With r²SCAN+rVV10, we obtain for the reaction O-Pd(acac)* + H2 → O-PdH* + Hacac (co-reactant's ligand exchange; following O-H* + Pd(acac)2 → O-Pd(acac)* + Hacac; the grafted Pd is bonded to one O and one OH of the surface) on α-cristobalite SiO2(101) slab with 4.9 single Si–OH groups per square nanometer of surface (1.63 nm² cell) a saddle-point distance R(H···O) of the bond formed in the reaction of 2.23 Å, a saddle-point distance R(Pd···H) of the bond formed in the reaction of 1.94 Å, a H-H distance at the transition state (a bond that the reaction breaks) of 0.78 Å, a transition-state Pd-O bond length, shorter of the two bonds broken of 1.94 Å and a transition-state Pd-O bond length, longer of the two bonds broken of 2.45 Å.
Calculations on the reaction N-H* + SiMe(OMe)3 → N-SiMe(OMe)2* + MeOH (first ligand exchange) on β-phase Si3N4(0001) at coverages of 6.0 NH2 nm⁻² and 6.0 NH nm⁻² (1.50 nm² cell) with r²SCAN+rVV10 yield a saddle-point distance R(H···O) of the bond formed in the reaction of 1.36 Å, a saddle-point distance R(Si···N) of the bond formed in the reaction of 1.81 Å, a TS bond length of the scissile N-H bond of 1.16 Å, a TS bond length of the scissile Si-O bond of 2.30 Å and a saddle-point imaginary-mode frequency (lower bound) of 525 cm⁻¹.